W-Ir-Al compound WIr2Al8 in Immm, #71, (001) facet, 11.0 Å film by r2SCAN+SOC -> near-Fermi-level density of states (DOS, window half-width ≈ 0.2 eV) 0.359 states/eV per atom
Zr4AlC2Sb(11-20) in P-6m2, #187, 8.3 Å film by DFT (PBEsol) -> near-Fermi-level density of states (DOS, window half-width ≈ 0.2 eV) 0.538 states/eV per atom